With DFT-HSE06, we obtain for Ba<sub>2</sub>ZnN<sub>2</sub> [No. 139] a magnetization M of 0.00 μB/atom.
Calculations on the (010) surface of Pd8Ge2Si [C2/m] with DFT-r2SCAN yield a work function φ of 4.77 eV.